DFT results

According to RPA@r2SCAN, NbOF$_{2}$ (No. 123) has a heat of formation of -2.77 eV per atom.
At the r2SCAN-L level, Zr$_{3}$Ti$_{3}$Sn$_{2}$Si (zirconium titanium tin silicide) (No. 189) (remark: doubtful: it includes the strain energy of another functional's geometry) shows a heat of formation of -0.61 eV per atom.
At the r2SCAN+rVV10 level, the Ba-Co-Ni-Ga compound Ba$_{4}$CoNi$_{3}$Ga$_{8}$ (No. 8) shows a heat of formation of -0.42 eV per atom.
According to DFT (r2SCAN), AgF$_{2}$H (No. 166) has a heat of formation of -1.41 eV per atom.
At the DFT (r2SCAN) level, V$_{4}$AuAlGe$_{2}$ (vanadium gold aluminum germanide) (No. 187) shows a heat of formation of 0.02 eV per atom.
According to rev-vdW-DF2, HfSn$_{2}$PtSe$_{8}$ (hafnium tin platinum selenide) (No. 10) has a heat of formation of -0.55 eV per atom.
At the PET-OMat-S (machine-learned potential) level, the Ir-Au compound Ir$_{3}$Au (No. 139) shows a heat of formation of 0.32 eV per atom.
According to WC, In$_{3}$GaP$_{2}$Sb$_{2}$ (No. 6) (remark: doubtful: it includes the strain energy of another functional's geometry) has a heat of formation of -0.06 eV per atom.
According to SevenNet-l3i5 (machine-learned potential), Ti5NbIr6 (Immm) has a heat of formation of -0.81 eV per atom.
At the MS-PBEl level, NbZrN$_{2}$ (niobium zirconium nitride) (No. 187) shows a heat of formation of -1.33 eV per atom.
According to DFT (r2SCAN), ZnAlAsSe (No. 160) has a heat of formation of -0.74 eV per atom.
According to DFT-PBEsol, AgAuNiSb (silver gold nickel antimonide) (No. 156) has a heat of formation of 0.20 eV per atom.
At the DFT (LDA) level, Cd$_{3}$Zn$_{3}$S$_{2}$Se$_{4}$ (No. 156) (remark: doubtful: it includes the strain energy of another functional's geometry) shows a heat of formation of -0.61 eV per atom.
According to DFT (r2SCAN), MgTa$_{2}$S$_{4}$ (magnesium tantalum sulfide) (No. 44) has a heat of formation of -1.33 eV per atom.
At the vdW-DF-cx level, Cs$_{3}$TiF$_{6}$ (cesium titanium fluoride) (No. 139) (remark: doubtful: it includes the strain energy of another functional's geometry) shows a heat of formation of -3.32 eV per atom.
According to DFT (LDA), Bi$_{4}$P$_{3}$Se (No. 6) has a heat of formation of 0.06 eV per atom.
According to PET-OMat-S (machine-learned potential), Ni2MnSb (P42/mmc) has a heat of formation of 0.00 eV per atom.
According to DFT (LDA), the In-Sn-Cu compound InSnCu$_{2}$ (No. 164) (P-3m1 order with 25% unlike pairs) has a heat of formation of -0.02 eV per atom.
At the MS2 level, Nb6C5As (P-31m) (remark: doubtful: it includes the strain energy of another functional's geometry) shows a heat of formation of -0.31 eV per atom.
At the rev-vdW-DF2 level, monoclinic Sb₂SSeTe (C2/m) shows a heat of formation of -0.26 eV per atom.
At the RPA@r2SCAN level, CsAsF$_{4}$ (No. 5) shows a heat of formation of -2.54 eV per atom.
At the PET-OMat-S (machine-learned potential) level, RuGe$_{2}$ (ruthenium germanide) (No. 12) shows a heat of formation of -0.26 eV per atom.
At the DFT (LDA) level, TiMo2SSe5 (P3m1) (remark: doubtful: it includes the strain energy of another functional's geometry) shows a heat of formation of -0.73 eV per atom.
At the hybrid DFT (HSE06) level, W2Ru (P-3m1) shows a heat of formation of 0.24 eV per atom.
At the DFT (r2SCAN) level, the Ti-In-Sn compound Ti$_{4}$InSn (No. 187) shows a heat of formation of -0.29 eV per atom.
According to DFT (r2SCAN), Cs$_{3}$TaO$_{2}$S$_{2}$ (No. 44) has a heat of formation of -1.98 eV per atom.
At the PET-OMat-S (machine-learned potential) level, PbBe3S3Se (Pmm2) shows a heat of formation of -0.71 eV per atom.
According to DFT-PBEsol, HfZrTaO$_{6}$ (hafnium zirconium tantalum oxide) (No. 63) has a heat of formation of -3.17 eV per atom.
According to MACE-MPA-0 (machine-learned potential), the Ba-Ir compound BaIr (No. 63) has a heat of formation of -0.19 eV per atom.
At the DFT (r2SCAN) level, Ca$_{2}$Si$_{3}$O$_{8}$ (No. 12) shows a heat of formation of -3.09 eV per atom.
According to DFT (r2SCAN), GaAl$_{2}$Sb$_{3}$ (gallium aluminum antimonide) (No. 156) has a heat of formation of -0.25 eV per atom.
At the SCAN+rVV10 level, Al$_{2}$Ti$_{2}$O$_{7}$ (aluminum titanium oxide) (No. 12) shows a heat of formation of -3.28 eV per atom.